First-principles data

a-InGaZnO$_4$ model prepared by cooling at 270 K/ps, O atom (neighbours Ga at 1.82 Å (which has 4 O), Zn at 1.95 Å (4 O), In at 2.09 Å (3 O); 2.6 Å from the defect) at an O vacancy (charge 0; the missing O was bonded to 1 In and 3 Zn; nearest metals In at 1.4 Å, Zn at 1.7 Å, Zn at 2.1 Å, Zn at 2.4 Å and Ga at 3.7 Å) by r²SCAN (remark: such values missed their lab check; a learned potential made the glass; the sign means little, as η is near 1) -> NQCC C_Q for ¹⁷O -5.44 MHz, EFG tensor asymmetry 0.92
amorphous In-Ga-Zn-O (In:Ga:Zn = 3:1:2), O atom (bonded to 1 In, 1 Ga and 1 Zn; 2.93 Å from the defect) at an O vacancy holding one H (charge -1; as H on metal; the missing O was bonded to 3 In; nearest metals In at 1.5 Å, In at 2.2 Å, Ga at 2.5 Å, In at 2.7 Å and In at 3.5 Å) by LAK on r2SCAN geometries (remark: such values missed their lab check; a learned potential made the glass; it may ionize in a larger cell; metals trap two of the electrons, and in HSE06 such forms are almost never as stable as charge +1; includes a lasting rearrangement of the glass; the sign means little, as η is near 1) -> NQCC C_Q for ¹⁷O -3.35 MHz
amorphous In-Ga-Zn-O (In:Ga:Zn = 5:1:6), O atom (bonded to 2 In and 3 Zn; 3.44 Å from the defect) at interstitial H (charge -1; as H on metal; nearest metals In at 1.9 Å, Zn at 1.9 Å, Zn at 3.0 Å, In at 3.1 Å and In at 3.3 Å) by HSE06 on r2SCAN geometries (remark: such values missed their lab check; a learned potential made the glass; usually not the lowest form at this charge) -> NQCC C_Q for ¹⁷O 1.65 MHz
amorphous Ga$_2$O$_3$, O atom (bonded to 3 Ga; 3.48 Å from the defect) at an O vacancy (charge +2; the missing O was bonded to 3 Ga; nearest metals Ga at 2.2 Å, Ga at 2.3 Å, Ga at 2.7 Å, Ga at 3.3 Å and Ga at 3.8 Å) by HSE06 on r2SCAN geometries (remark: such values missed their lab check; a learned potential made the glass) -> NQCC C_Q for ¹⁷O 5.20 MHz
amorphous In-Ga-Zn-O (In:Ga:Zn = 1:3:2), O atom (bonded to 2 Ga and 1 Zn; to 3 Ga and 1 Zn without the defect; 3.34 Å from the defect) at interstitial H (charge -1; as a hydroxyl; nearest metals Ga at 2.3 Å, Zn at 2.6 Å, Ga at 2.7 Å, Zn at 2.9 Å and Zn at 3.3 Å) by LAK on r2SCAN geometries (remark: such values missed their lab check; a learned potential made the glass; metals trap two of the electrons, and in HSE06 such forms are almost never as stable as charge +1) -> NQCC C_Q for ¹⁷O 2.59 MHz
amorphous In-Zn oxide (In:Zn = 1:3), O atom (bonded to 3 In and 1 Zn; 3.79 Å from the defect) at interstitial H (charge +1; as a hydroxyl; nearest metals Zn at 2.3 Å, In at 2.7 Å, Zn at 2.7 Å, Zn at 2.8 Å and In at 2.8 Å) by HSE06 on r2SCAN geometries (remark: such values missed their lab check; a learned potential made the glass) -> NQCC C_Q for ¹⁷O 4.51 MHz
amorphous gallium zinc oxide with an atomic Ga:Zn ratio of 1:1, O atom (bonded to 2 Ga and 2 Zn at 1.90 to 2.11 Å), defect-free, quenched sample 2 by r2SCAN with semicore states (remark: such values missed their lab check; a learned potential made the glass) -> NQCC C_Q for ¹⁷O 1.81 MHz
amorphous In-Ga-Zn-O (In:Ga:Zn = 1:2:1), O atom (bonded to 1 In and 2 Ga at 1.85 to 2.10 Å), defect-free, quenched sample 4 by r²SCAN (remark: such values missed their lab check; a learned potential made the glass) -> NQCC C_Q for ¹⁷O 5.40 MHz, EFG tensor asymmetry 0.13
amorphous In-Ga-Zn-O (In:Ga:Zn = 4:2:3), O atom (bonded to 1 In, 1 Ga and 2 Zn; 2.87 Å from the defect) at an O vacancy holding one H (charge -1; as H on metal; the missing O was bonded to 3 In; nearest metals In at 1.7 Å, In at 2.1 Å, In at 2.3 Å, Ga at 3.0 Å and Zn at 3.1 Å) by r²SCAN (remark: such values missed their lab check; a learned potential made the glass; it may ionize in a larger cell; metals trap two of the electrons, and in HSE06 such forms are almost never as stable as charge +1) -> NQCC C_Q for ¹⁷O 1.96 MHz, EFG tensor asymmetry 0.33
amorphous In-Ga-Zn-O (In:Ga:Zn = 4:1:1), O atom (bonded to 3 In and 1 Ga; 3.48 Å from the defect) at interstitial H (charge +1; as a hydroxyl; nearest metals Zn at 2.5 Å, In at 2.6 Å, Ga at 2.6 Å, In at 2.7 Å and In at 3.0 Å) by HSE06 on r2SCAN geometries (remark: such values missed their lab check; a learned potential made the glass) -> NQCC C_Q for ¹⁷O -1.54 MHz
amorphous In-Ga-Zn oxide (In:Ga:Zn = 1:1:2), O atom (bonded to 1 In, 1 Ga and 1 Zn at 1.82 to 2.10 Å), defect-free, quenched sample 2 by r²SCAN (remark: such values missed their lab check; a learned potential made the glass) -> NQCC C_Q for ¹⁷O 4.74 MHz, EFG tensor asymmetry 0.52
amorphous In-Ga-Zn-O (In:Ga:Zn = 2:1:1), O atom (bonded to 1 In, 1 Ga and 1 Zn at 1.83 to 2.09 Å), defect-free, quenched sample 1 by HSE06 on r2SCAN geometries (remark: such values missed their lab check; a learned potential made the glass) -> NQCC C_Q for ¹⁷O 5.44 MHz
amorphous gallium zinc oxide with an atomic Ga:Zn ratio of 2:1, O atom (bonded to 2 Ga and 1 Zn at 1.83 to 1.99 Å) (the higher in coupling of 2 such), defect-free, quenched sample 1 by HSE06 on r2SCAN geometries (remark: such values missed their lab check; a learned potential made the glass; the sign means little, as η is near 1) -> NQCC C_Q for ¹⁷O 4.65 MHz
amorphous indium zinc oxide with an atomic In:Zn ratio of 2:1, O atom (bonded to 3 In; 2.88 Å from the defect) at interstitial H (charge +1; as a hydroxyl; nearest metals In at 2.4 Å, In at 2.7 Å, In at 2.8 Å, In at 2.9 Å and In at 3.3 Å) by HSE06 on r2SCAN geometries (remark: such values missed their lab check; a learned potential made the glass) -> NQCC C_Q for ¹⁷O 4.12 MHz
amorphous In-Zn oxide (In:Zn = 1:1), O atom (bonded to 1 In and 3 Zn at 1.93 to 2.17 Å), defect-free, quenched sample 3 by LAK on r2SCAN geometries (remark: such values missed their lab check; a learned potential made the glass; the sign means little, as η is near 1) -> NQCC C_Q for ¹⁷O -2.60 MHz